DFT results

Formula	Symmetry	Case	Method	Result
rhombohedral ZnAs2Te	R3m	-0.5% biaxial strain parallel to (0001)	DFT-LDA	volume 24.4 A^3/atom
orthorhombic HfCuPb	Pnma	-	MS-B86bl	near-Fermi-level density of states (DOS, window half-width ≈ 0.4 eV) 0.523 states/eV per atom